First-principles data

Q: What does r2SCAN meta-GGA give for tetragonal NaCmTiO$_4$ in P4/nmm, tetragonal?
A: The mean Na Bader volume is 9.0 Å3, the average Bader volume of Cm is 16.5 Å3, the mean Ti Bader volume is 7.0 Å3 and the mean O Bader volume is 14.3 Å3.

Task: estimate the r2SCAN+rVV10 result for tetragonal Ag$_2$MnAsSe$_4$ in I$\bar{4}$, tetragonal.
Answer: mean Ag Bader volume 23.4 Å3, mean Mn Bader volume 15.0 Å3, mean As Bader volume 20.7 Å3 and mean Se Bader volume 30.6 Å3

Q: What does r2SCAN meta-GGA give for tetragonal Hf$_4$NbN$_5$ in I4/m, tetragonal?
A: The mean Hf Bader volume is 10.8 Å3, the mean Nb Bader volume is 12.8 Å3 and the mean N Bader volume is 11.7 Å3.

Q: What does r2SCAN+U give for tetragonal Sr$_3$Fe$_2$O$_4$Cl$_2$ in I4/mmm, tetragonal?
A: The mean Sr Bader volume is 16.6 Å3, the mean Fe Bader volume is 11.5 Å3, the mean O Bader volume is 13.5 Å3 and the mean Cl Bader volume is 28.3 Å3.

Q: What does r2SCAN meta-GGA give for orthorhombic Hf$_2$ZnGe$_4$ in Cmcm, orthorhombic?
A: The mean Hf Bader volume is 14.3 Å3, the mean Zn Bader volume is 13.8 Å3 and the mean Ge Bader volume is 19.6 Å3.

Q: What does r2SCAN meta-GGA give for tetragonal Sc$_5$Mg$_2$Hf in I4/mmm, tetragonal?
A: The mean Sc Bader volume is 17.2 Å3, the mean Mg Bader volume is 27.4 Å3 and the mean Hf Bader volume is 49.4 Å3.

Task: estimate the r2SCAN meta-GGA result for hexagonal NbMnP in P$\bar{6}$2m, hexagonal.
Answer: mean Nb Bader volume 13.5 Å3, mean Mn Bader volume 10.8 Å3 and mean P Bader volume 16.5 Å3

Q: What does r2SCAN meta-GGA give for CrRhP in Pnma?
A: The mean Cr Bader volume is 10.6 Å3, the mean Rh Bader volume is 15.4 Å3 and the mean P Bader volume is 14.4 Å3.

Q: What does r2SCAN meta-GGA give for hexagonal V$_2$CSb in P6$_3$/mmc, hexagonal?
A: The mean V Bader volume is 9.5 Å3, the mean C Bader volume is 11.9 Å3 and the mean Sb Bader volume is 23.6 Å3.

Task: estimate the r2SCAN meta-GGA result for ScIrSi2 in Pnma.
Answer: mean Sc Bader volume 10.2 Å3, mean Ir Bader volume 22.1 Å3 and mean Si Bader volume 14.3 Å3

Task: estimate the r2SCAN+rVV10 result for monoclinic C$_{15}$H$_{20}$N$_2$O$_3$ in Cc, monoclinic.
Answer: mean C Bader volume 9.7 Å3, mean H Bader volume 5.7 Å3, mean O Bader volume 17.8 Å3 and mean N Bader volume 12.7 Å3

Q: What does r2SCAN meta-GGA give for orthorhombic Y$_2$PtZn$_3$ in Pmm2, orthorhombic?
A: The mean Y Bader volume is 15.8 Å3, the mean Pt Bader volume is 27.2 Å3 and the mean Zn Bader volume is 20.4 Å3.

Q: What does r2SCAN meta-GGA give for Sc6Ge2SbSe3 in C2/m?
A: The mean Sc Bader volume is 11.6 Å3, the mean Ge Bader volume is 31.2 Å3, the mean Sb Bader volume is 35.2 Å3 and the mean Se Bader volume is 30.7 Å3.

Task: estimate the r2SCAN+rVV10 result for tetragonal USbSe in P4/nmm, tetragonal.
Answer: mean U Bader volume 21.9 Å3, mean Sb Bader volume 27.2 Å3 and mean Se Bader volume 28.7 Å3

Task: estimate the r2SCAN meta-GGA result for TiIrCuZn in F-43m.
Answer: mean Ti Bader volume 9.2 Å3, mean Ir Bader volume 21.6 Å3, mean Cu Bader volume 12.9 Å3 and mean Zn Bader volume 11.4 Å3

Q: What does r2SCAN meta-GGA give for tetragonal ScMnNiGe$_2$ in I$\bar{4}$m2, tetragonal?
A: The mean Sc Bader volume is 11.9 Å3, the mean Mn Bader volume is 12.4 Å3, the mean Ni Bader volume is 14.4 Å3 and the mean Ge Bader volume is 20.1 Å3.

Task: estimate the r2SCAN meta-GGA result for orthorhombic CeIrIn$_2$ in Cmcm, orthorhombic.
Answer: mean Ce Bader volume 21.8 Å3, mean Ir Bader volume 25.5 Å3 and mean In Bader volume 22.0 Å3

Task: estimate the r2SCAN meta-GGA result for Chevrel-phase TlMo$_6$S$_8$.
Answer: mean Tl Bader volume 26.8 Å3, mean Mo Bader volume 13.3 Å3 and mean S Bader volume 23.4 Å3

Q: What does r2SCAN+rVV10 give for BiCu2Te3 in Cc?
A: The mean Bi Bader volume is 32.0 Å3, the mean Cu Bader volume is 16.6 Å3 and the mean Te Bader volume is 36.1 Å3.

Q: What does r2SCAN meta-GGA give for monoclinic CaCuGe$_3$ in C2/m, monoclinic?
A: The mean Ca Bader volume is 13.8 Å3, the mean Cu Bader volume is 15.5 Å3 and the mean Ge Bader volume is 22.2 Å3.

Q: What does r2SCAN+rVV10 give for monoclinic AgBr$_5$ in P2$_1$/m, monoclinic?
A: The mean Ag Bader volume is 22.2 Å3 and the mean Br Bader volume is 33.8 Å3.

Q: What does r2SCAN meta-GGA give for tetragonal Nb$_2$Ir$_9$Cu in P4/mmm, tetragonal?
A: The mean Nb Bader volume is 10.8 Å3, the mean Ir Bader volume is 15.8 Å3 and the mean Cu Bader volume is 9.8 Å3.

Q: What does r2SCAN meta-GGA give for orthorhombic ordered Zr$_{0.5}$Ti$_{2.5}$Nb in Fmm2, orthorhombic?
A: The mean Zr Bader volume is 19.6 Å3, the mean Ti Bader volume is 15.0 Å3 and the mean Nb Bader volume is 26.0 Å3.

Task: estimate the r2SCAN+rVV10 result for orthorhombic CsAgCu$_2$Cl$_4$ in I222, orthorhombic.
Answer: mean Cs Bader volume 35.5 Å3, mean Ag Bader volume 22.7 Å3, mean Cu Bader volume 17.9 Å3 and mean Cl Bader volume 29.5 Å3